We ran r2SCAN on NaThCuS3 (space group #63) (remark: doubtful) and found that its hole effective mass (harmonic mean over directions) is 1.238 m_0.